Calculations on NiFe₂V₃P₆O₂₄ [P1] with r2SCAN+U yield an electrons per atom (filled shells, P 3p) of 1.0, a band centre from the valence band top (filled shells, P 3p) of -6.59 eV, an electrons per atom (filled shells, O 2p) of 5.0 and a band centre from the valence band top (filled shells, O 2p) of -4.42 eV.

With r2SCAN+rVV10, we obtain for Ga₂Ba₃Sb₄ [C2/m] a mean Bader charge (Ba) of 1.30 e, a mean Bader charge (Ga) of 0.20 e and a mean Bader charge (Sb) of -1.07 e.

With r2SCAN+rVV10, we obtain for WLiKS₄ [P2₁/m] an electron mass (along b) of 0.79 m_e, an electron mass (at 8° from a) of 1.1 m_e and an electron mass (at 8° from the normal to the ab plane) of 5.3 m_e.

Calculations on Tl2Cu2Zr3S8 [C2/m] with r2SCAN shifted to the HSE06 gap yield a refractive index at 589 nm (at 10° from a) of 3.10, a refractive index at 589 nm (along b) of 3.23 and a refractive index at 589 nm (at 35° from c) of 3.47.

With r2SCAN, we obtain for GaZnZr [P6₃/mmc] an interband ε2 (3 eV) of 15 and an interband ε2 (5 eV) of 13.

Calculations on BiAuNi [F-43m] with r2SCAN yield a mean Bader basin volume (Ni) of 12.7 Å³, a mean Bader basin volume (Au) of 23.3 Å³ and a mean Bader basin volume (Bi) of 23.3 Å³.

Calculations on Rh₂LaGeSi [I4mm] with r2SCAN yield a shear modulus of 76.9 GPa, a Young's modulus of 192 GPa, a Poisson ratio of 0.25, a density of 8.15 g/cm³, a hydrostatic bulk modulus of 124 GPa and a universal anisotropy index of 0.56.

Calculations on PbRb₂SeS [P2₁/m] with r2SCAN+rVV10 yield a mean electron mass of 0.53 m_e.

With r2SCAN, we obtain for YbNaFr₂F₆ [Fm-3m] a site moments (Yb) of 0.96 μB.

With r2SCAN+rVV10, we obtain for Pu₃Cs₃SbS₈ [R-3m] a mean Bader charge (Cs) of 0.81 e, a mean Bader charge (Pu) of 1.89 e, a mean Bader charge (Sb) of 1.30 e and a mean Bader charge (S) of -1.17 e.

Calculations on half-Heusler BiMgLi with r2SCAN+rVV10 yield a nearest neighbours (Li–Bi) of 2.92 Å and a nearest neighbours (Mg–Bi) of 2.92 Å.

Calculations on L12 Rh₃Zr [Pm-3m] with r2SCAN yield an interband ε2 (0.5 eV) of 12, an interband ε2 (0.75 eV) of 32, an interband ε2 (1 eV) of 63, an interband ε2 (1.25 eV) of 49, an interband ε2 (1.5 eV) of 36 and an interband ε2 (2 eV) of 19.